r2SCAN meta-GGA gives Sm2OSeF2 (space group P63/m) an electron density of states mass of 1.6 m_e, an effective density of conduction states at 300 K of 5.1e+19 per cm³, a distance to the next conduction band of 0.10 eV, a hole mass of 2.9 m_e, a hole density of states mass of 5.9 m_e and an effective density of valence states at 300 K of 3.6e+20 per cm³.
r2SCAN meta-GGA predicts that Ca₂AuO₂Cl (space group R-3m) has an electron density of states mass of 2.2 m_e, an effective density of conduction states at 300 K of 8.5e+19 per cm³, a distance to the next conduction band of 1.93 eV, a hole mass of 12 m_e, a hole density of states mass of 21 m_e and an effective density of valence states at 300 K of 2.4e+21 per cm³.
r2SCAN meta-GGA predicts that Mg₃Ta₆O₁₁ (space group P-3m1) has an electron density of states mass of 3.3 m_e, an effective density of conduction states at 300 K of 1.5e+20 per cm³, a distance to the next conduction band of 1.49 eV, a hole mass of 2.2 m_e, a hole density of states mass of 3.2 m_e and an effective density of valence states at 300 K of 1.4e+20 per cm³.
r2SCAN meta-GGA gives Ba3Ga(BO3)3 (space group R-3) an electron density of states mass of 0.75 m_e, an effective density of conduction states at 300 K of 1.6e+19 per cm³, a distance to the next conduction band of 0.77 eV, a hole mass of 12 m_e, a hole density of states mass of 14 m_e and an effective density of valence states at 300 K of 1.3e+21 per cm³.
r2SCAN+rVV10 gives LiUCl6 (space group C2) an electron density of states mass of 6.0 m_e, an effective density of conduction states at 300 K of 3.6e+20 per cm³, a distance to the next conduction band of its spin of 0.03 eV, a distance to the conduction bottom of the other spin of 0.29 eV, a hole density of states mass of 28 m_e and an effective density of valence states at 300 K of 3.6e+21 per cm³.
r2SCAN meta-GGA predicts that MgCdS₂ (space group Pna2₁) has an electron density of states mass of 0.25 m_e, an effective density of conduction states at 300 K of 3.2e+18 per cm³, a distance to the next conduction band of 1.21 eV, a hole mass of 1.8 m_e, a hole density of states mass of 3.0 m_e and an effective density of valence states at 300 K of 1.3e+20 per cm³.
r2SCAN+rVV10 predicts that C₁₀H₂₂Cl₆Ga₂Se₂ (space group P-1) has an electron density of states mass of 2.0 m_e, an effective density of conduction states at 300 K of 6.9e+19 per cm³, a distance to the next conduction band of 0.10 eV, a hole mass of 3.8 m_e, a hole density of states mass of 5.0 m_e and an effective density of valence states at 300 K of 2.8e+20 per cm³.
r2SCAN meta-GGA predicts that FrCa₂Ta₃O₁₀ (space group P4/mmm) has an electron density of states mass of 0.88 m_e, an effective density of conduction states at 300 K of 2.1e+19 per cm³, a distance to the next conduction band of 0.26 eV, a hole mass of 3.0 m_e, a hole density of states mass of 7.5 m_e and an effective density of valence states at 300 K of 5.1e+20 per cm³.
r2SCAN+rVV10 gives EuYbH₂I₂ (space group P4mm) an electron density of states mass of 0.24 m_e, an effective density of conduction states at 300 K of 2.9e+18 per cm³, a distance to the next conduction band of its spin of 0.98 eV, a distance to the conduction bottom of the other spin of 0.13 eV, a distance to the next valence band of its spin of 0.00 eV and a distance to the valence top of the other spin of 0.03 eV.
r2SCAN+rVV10 predicts that Li₂InGaSe₄ (space group I-4) has an electron density of states mass of 0.26 m_e, an effective density of conduction states at 300 K of 3.4e+18 per cm³, a distance to the next conduction band of 0.99 eV, a hole mass of 0.92 m_e, a hole density of states mass of 1.1 m_e and an effective density of valence states at 300 K of 2.7e+19 per cm³.
r2SCAN meta-GGA predicts that KCaSiO₃(OH) (space group P2₁) has an electron density of states mass of 0.51 m_e, an effective density of conduction states at 300 K of 9.3e+18 per cm³, a distance to the next conduction band of 1.32 eV, a hole mass of 2.6 m_e, a hole density of states mass of 7.0 m_e and an effective density of valence states at 300 K of 4.7e+20 per cm³.
r2SCAN+U predicts that ZnNi2IrO6 (space group R3) has an electron density of states mass of 2.6 m_e, an effective density of conduction states at 300 K of 1.1e+20 per cm³, a distance to the next conduction band of its spin of 0.39 eV, a distance to the conduction bottom of the other spin of 2.64 eV, a hole mass of 2.3 m_e and a hole density of states mass of 4.4 m_e.
r2SCAN+rVV10 gives C2H12Br4HgN2O (space group P21/m) an electron density of states mass of 0.72 m_e, an effective density of conduction states at 300 K of 1.5e+19 per cm³, a distance to the next conduction band of 0.48 eV, a hole mass of 5.8 m_e, a hole density of states mass of 6.7 m_e and an effective density of valence states at 300 K of 4.3e+20 per cm³.
r2SCAN meta-GGA gives KUBS4 (space group P21/m) an electron density of states mass of 3.4 m_e, an effective density of conduction states at 300 K of 1.6e+20 per cm³, a distance to the next conduction band of its spin of 0.10 eV, a distance to the conduction bottom of the other spin of 0.86 eV, a hole mass of 8.3 m_e and a hole density of states mass of 8.3 m_e.
r2SCAN meta-GGA predicts that LaMoN₃ (space group Ama2) has an electron density of states mass of 0.54 m_e, an effective density of conduction states at 300 K of 1e+19 per cm³, a distance to the next conduction band of 1.19 eV, a hole mass of 1.1 m_e, a hole density of states mass of 3.3 m_e and an effective density of valence states at 300 K of 1.5e+20 per cm³.
r2SCAN meta-GGA gives NaYCr₂O₈ (space group I-4m2) an electron density of states mass of 1.2 m_e, an effective density of conduction states at 300 K of 3.4e+19 per cm³, a distance to the next conduction band of 0.39 eV, a hole mass of 5.0 m_e, a hole density of states mass of 6.3 m_e and an effective density of valence states at 300 K of 3.9e+20 per cm³.